First-principles data

Formula  System  Functional  Remark  Result
C(ads) on Mo(110) predosed with C to 8.9 atoms per nm²  supercell area of 1.12 nm²  rev-vdW-DF2  the surface itself rearranges; the layer rearranges into a higher form than its reference, and a lower one may exist; the layer has a lower arrangement that the search missed; may include a further rebuilding of the surface  net Bader charge of the adsorbate -1.27 e; adsorption-induced work function change -0.01 eV; upper end of the adsorbate's harmonic vibrational spectrum 560 cm^-1
atomic N adsorbed on Ru(0001) precovered with 1.3 PhEt per nm²  1.59 nm² cell, PhEt: ethylbenzene  rev-vdW-DF2  -  net Bader charge of the adsorbate -0.89 e; adsorption-induced work function change 0.02 eV; upper end of the adsorbate's harmonic vibrational spectrum 540 cm^-1
adsorbed BF₃ on amorphous SiO₂ at an OH coverage of 4.1 groups per nm²  associative (non-dissociative) adsorption at 0.69 nm⁻²  r²SCAN+rVV10  one small patch, and a learned potential made the glass; the surface is metastable, as it has a lower form; at best metastable, as a reacted form is lower in r2SCAN+rVV10  net Bader charge of the adsorbate -0.06 e; VL shift upon adsorption 0.56 eV